Computed values

Within ωB97M-V//ωB97X-D3(BJ), the splitting of a free CF3OO molecule into neutral CF3O and O fragments (parent molecule: trifluoromethylperoxyl radical) (remark: not checked against measurements) is found to have a bond cleavage energy at 0 K of 2.65 eV.
the gas-phase dissociation TeHPh → TeH + Ph was studied in r2SCAN-D4//ωB97X-D3(BJ) (remark: not checked against measurements), where its bond cleavage energy at 0 K equals 2.45 eV.
Within B2GP-PLYP-D3(BJ)//ωB97X-D3(BJ), the gas-phase dissociation AlMe2(CH2SiMe3) → AlMe2 + CH2SiMe3 (remark: not checked against measurements) is found to have a bond cleavage energy at 0 K of 3.56 eV.
the splitting of a free WCl5(NCO) molecule into neutral WCl4(NCO) and Cl fragments was studied in ωB97M-V//ωB97X-D3(BJ) (remark: not checked against measurements; far from the other functionals), where its bond cleavage energy at 0 K equals 1.96 eV.
Within r2SCAN-D4//ωB97X-D3(BJ), the gas-phase dissociation CuCl(CNMe) → Cu(CNMe) + Cl (CNMe: methyl isocyanide) (remark: not checked against measurements) is found to have a bond cleavage energy at 0 K of 5.30 eV.
the gas-phase dissociation SiMe2(CF3) → SiMe2 + CF3 was studied in B2GP-PLYP-D3(BJ)//ωB97X-D3(BJ) (remark: not checked against measurements), where its bond cleavage energy at 0 K equals 2.70 eV.
Within r2SCAN-D4//ωB97X-D3(BJ), the splitting of a free GaCl2(NC4H8) molecule into neutral GaCl(NC4H8) and Cl fragments (ligand: pyrrolidino) (remark: not checked against measurements) is found to have a bond cleavage energy at 0 K of 4.30 eV.
Within r2SCAN-D4//ωB97X-D3(BJ), the splitting of a free SnCl4(NH3) molecule into neutral SnCl3(NH3) and Cl fragments (remark: not checked against measurements) is found to have a bond cleavage energy at 0 K of 3.32 eV.
the gas-phase dissociation TeEtCl → TeCl + C2H5 was studied in B2GP-PLYP-D3(BJ)//ωB97X-D3(BJ) (remark: not checked against measurements), where its bond cleavage energy at 0 K equals 2.15 eV.
the gas-phase dissociation GaMe2(dmp) → GaMe2 + dmp (dmp: 3-dimethylaminopropyl) was studied in ωB97M-V//ωB97X-D3(BJ) (remark: not checked against measurements), where its bond cleavage energy at 0 K equals 3.84 eV.
Within PBE0-D3(BJ)//ωB97X-D3(BJ), the gas-phase dissociation AlMe(OtBu) → AlMe + OtBu (remark: not checked against measurements) is found to have a bond cleavage energy at 0 K of 3.42 eV.
the splitting of a free TaF4(OH) molecule into neutral TaF3(OH) and F fragments was studied in r2SCAN-D4//ωB97X-D3(BJ) (remark: not checked against measurements), where its bond cleavage energy at 0 K equals 6.11 eV.
the gas-phase dissociation TeH(OEt) → Te(OEt) + H was studied in r2SCAN-D4//ωB97X-D3(BJ) (remark: not checked against measurements), where its bond cleavage energy at 0 K equals 2.56 eV.
the gas-phase dissociation AlEtCl2 → AlEtCl + Cl was studied in ωB97M-V//ωB97X-D3(BJ) (remark: not checked against measurements), where its bond cleavage energy at 0 K equals 5.17 eV.
the splitting of a free MoHCl2 molecule into neutral MoCl2 and H fragments was studied in r2SCAN-D4//ωB97X-D3(BJ) (remark: not checked against measurements), where its bond cleavage energy at 0 K equals 2.49 eV.
Within ωB97M-V//ωB97X-D3(BJ), the gas-phase dissociation GeMe3(vinyl) → GeMe2(vinyl) + CH3 (remark: not checked against measurements) is found to have a bond cleavage energy at 0 K of 3.39 eV.
Within PBE0-D3(BJ)//ωB97X-D3(BJ), the gas-phase dissociation AlCl(OSiMe3) → Al(OSiMe3) + Cl (remark: not checked against measurements) is found to have a bond cleavage energy at 0 K of 3.09 eV.
Within ωB97M-V//ωB97X-D3(BJ), the gas-phase dissociation ScH(NHMe)2 → ScH(NHMe) + NHMe (remark: not checked against measurements) is found to have a bond cleavage energy at 0 K of 4.07 eV.
the splitting of a free GaH2(PH3) molecule into neutral GaH(PH3) and H fragments was studied in CCSD(T)//ωB97X-D3(BJ) (remark: not checked against measurements), where its bond cleavage energy at 0 K equals 1.91 eV.
the gas-phase dissociation WCl5(PMe3) → WCl5 + PMe3 was studied in PBE0-D3(BJ)//ωB97X-D3(BJ) (remark: not checked against measurements), where its bond cleavage energy at 0 K equals 1.64 eV.
the gas-phase dissociation SnCl4(NMe3) → SnCl4 + NMe3 was studied in ωB97M-V//ωB97X-D3(BJ) (remark: not checked against measurements), where its bond cleavage energy at 0 K equals 0.80 eV.
Within r2SCAN-D4//ωB97X-D3(BJ), the gas-phase dissociation GaMe3(NHMe2) → GaMe3 + HNMe2 (remark: not checked against measurements) is found to have a bond cleavage energy at 0 K of 0.88 eV.
Within PBE0-D3(BJ)//ωB97X-D3(BJ), the gas-phase dissociation W(O)H → WO + H (remark: not checked against measurements; a ground state's spin is unsure) is found to have a bond cleavage energy at 0 K of 2.86 eV.
Within r2SCAN-D4//ωB97X-D3(BJ), the gas-phase dissociation NiCl2(NCMe) → NiCl(NCMe) + Cl (NCMe: acetonitrile) (remark: not checked against measurements) is found to have a bond cleavage energy at 0 K of 3.15 eV.
Within B2GP-PLYP-D3(BJ)//ωB97X-D3(BJ), the splitting of a free CF2BrI molecule into neutral CF2I and Br fragments (remark: not checked against measurements) is found to have a bond cleavage energy at 0 K of 2.61 eV.
the gas-phase dissociation GaMe2F → GaMeF + CH3 was studied in PBE0-D3(BJ)//ωB97X-D3(BJ) (remark: not checked against measurements), where its bond cleavage energy at 0 K equals 3.11 eV.
the gas-phase dissociation SiMe(NH2)2 → Si(NH2)2 + CH3 was studied in ωB97M-V//ωB97X-D3(BJ) (remark: not checked against measurements), where its bond cleavage energy at 0 K equals 1.52 eV.
Within r2SCAN-D4//ωB97X-D3(BJ), the gas-phase dissociation IrMe → Ir + CH3 (remark: not checked against measurements) is found to have a bond cleavage energy at 0 K of 2.88 eV.
Within PBE0-D3(BJ)//ωB97X-D3(BJ), the gas-phase dissociation GeH2MeCl → GeH2Me + Cl (remark: not checked against measurements) is found to have a bond cleavage energy at 0 K of 4.21 eV.
Within B2GP-PLYP-D3(BJ)//ωB97X-D3(BJ), the gas-phase dissociation SnCl3(dmae) → SnCl3 + dmae (dmae: 2-dimethylaminoethoxo) (remark: not checked against measurements) is found to have a bond cleavage energy at 0 K of 3.89 eV.
Within ωB97M-V//ωB97X-D3(BJ), the reaction C2F5CN(g) → CF2CN(g) + CF3(g) (parent molecule: pentafluoropropionitrile) (remark: not checked against measurements) is found to have a bond cleavage energy at 0 K of 3.74 eV.
the reaction ZrCl4(PH3)(g) → ZrCl4(g) + PH3(g) was studied in B2GP-PLYP-D3(BJ)//ωB97X-D3(BJ) (remark: not checked against measurements), where its bond cleavage energy at 0 K equals 0.52 eV.